{"compound": "ordered AlP0.25As0.75", "space_group": "Pmm2", "method": "revPBE", "electron effective mass m* [m₀]": 0.30}
{"compound": "HfZr3O8", "space_group": "Amm2", "system": "+1% biaxial strain in the (010) plane, other dimensions held", "method": "rSCAN", "electron effective mass m* [m₀]": 0.89}
{"compound": "ordered Ba0.5Sr0.5Ga2Te4", "space_group": "C2", "method": "r2SCAN+D3(BJ)", "electron effective mass m* [m₀]": 0.20}
{"compound": "ZrCl4 (zirconium chloride)", "space_group": "P2/c", "system": "3 GPa", "method": "GLLB-SC", "electron effective mass m* [m₀]": 1.58}
{"compound": "Li2TaNbO6", "space_group": "Fm-3m", "system": "at 2.5 GPa", "method": "r2SCAN", "remark": "doubtful", "electron effective mass m* [m₀]": 0.42}
{"compound": "ordered Mg0.5Zn0.5O", "space_group": "Pmn21", "system": "+2% equibiaxial strain in (001), other strain components zero", "method": "PBE", "electron effective mass m* [m₀]": 0.25}
{"compound": "GeZrO3", "space_group": "I4/m", "system": "1 GPa", "method": "LDA", "electron effective mass m* [m₀]": 0.43}
{"compound": "CdBeH2F2", "space_group": "Cmmm", "method": "vdW-DF-C09", "remark": "doubtful", "electron effective mass m* [m₀]": 0.38}
{"compound": "HfSnS3Se", "space_group": "P3m1", "method": "rev-vdW-DF2", "electron effective mass m* [m₀]": 0.43}
{"compound": "SnGeSiS6", "space_group": "Cc", "system": "3 GPa", "method": "LDA", "electron effective mass m* [m₀]": 0.39}
{"compound": "cubic lanthanum aluminum oxide", "system": "under uniaxial strain of -1% in the [110] direction", "method": "PBEsol", "electron effective mass m* [m₀]": 0.51}
{"compound": "ordered Na0.5Li0.5NbO3", "space_group": "R3", "system": "-2.4% biaxial strain parallel to (0001)", "method": "PBEsol", "remark": "doubtful: the result may have an error that comes from the set-up or the analysis", "electron effective mass m* [m₀]": 1.61}
{"compound": "CdZrO3 (cadmium zirconate)", "space_group": "R3c", "method": "AM05", "electron effective mass m* [m₀]": 0.41}
{"compound": "HfZrGeTiO8", "space_group": "I-4", "method": "mBJ", "electron effective mass m* [m₀]": 3.28}
{"compound": "SnSSe", "system": "two-dimensional structure, uniaxially strained in-plane by +2.25%, normal to a shortest lattice vector, remaining dimensions unchanged", "method": "MS2", "electron effective mass m* [m₀]": 0.37}
{"compound": "fluorite thorium oxide", "system": "-2% biaxial strain parallel to (001)", "method": "PBEsol+D3(BJ)-ATM", "remark": "doubtful", "electron effective mass m* [m₀]": 1.35}